DFT results

According to r²SCAN+rVV10, C7H7N2NdO8 [#2] has a mean electron mass of 6.10 electron masses.

According to r²SCAN+rVV10, TlAg2SrCl8 [P2/m] has a mean electron mass of 3.90 electron masses.

According to r²SCAN+rVV10, AgBr5Sr2 [#15] has a mean electron mass of 0.36 electron masses.

At the DFT (r2SCAN) level, MnO6PbPt [#163] shows a mean electron mass of 0.41 electron masses.

According to r²SCAN+rVV10, C14H14N2Na2O5 [#7] has a mean electron mass of 6.90 electron masses.

According to r²SCAN+U, ClO2SbV [#11] has a mean electron mass of 0.74 electron masses.

At the r²SCAN+rVV10 level, CsS3TmZn [#63] shows a mean electron mass of 0.60 electron masses.

At the r²SCAN+rVV10 level, cadmium(II) telluride (CdTe) [#62] shows a mean electron mass of 0.22 electron masses. When CdTe (F-43m) is measured, the electron mass is 0.096 m_e (298 K, density-of-states).

According to r²SCAN+U+rVV10, (H3O)Cr(H5O2)F5·2H2O [#7] has a mean electron mass of 1.60 electron masses.

At the r²SCAN+rVV10 level, C10H20CuN2O4 [#1] shows a mean electron mass of 39.00 electron masses.

According to r²SCAN+rVV10, C15H6BrNO3 [#2] has a mean electron mass of 3.10 electron masses.

At the DFT (r2SCAN) level, Rb2CoRh2S4 [Fmmm] shows a mean electron mass of 2.30 electron masses.